First-principles data

Crystal  Symmetry  Method  G [GPa]  Elastic modulus [GPa]
Co7Ge  Pmm2  r2SCAN  84  222
(NH₄)₄(CO₃)(HCO₃)₂·H₂O  Fmm2  r²SCAN+rVV10  8  24
PtLaSb  F-43m  r2SCAN  28  75
Ni₂CaSiAs  I4mm  r2SCAN  58  147
RhMgPr  Pnma  r²SCAN+rVV10  27.9  75
LaLuO3  Pnma  r2SCAN  75  193
W₇Ti  P4/mmm  r2SCAN  134  347
Au₃K₂CsSb₂  R-3m  r²SCAN+rVV10  13  32
Zn₃Rh₄As  P4/mmm  r²SCAN+rVV10  81  215.4
In₉Cu₄Nd₁₁  Cmmm  r2SCAN  28  72
Be₂MgTe₃  Cc  r²SCAN+rVV10  27  69
AlSI  Pca2₁  r2SCAN  9  21
β-MnS  F-43m  r2SCAN  18  49
Ni5Pt2  C2/m  r2SCAN  91  240
InHg₂AgSe₄  Cm  r²SCAN+rVV10  12  33
In₄Pb₃O₁₂  P-1  r²SCAN+rVV10  54  147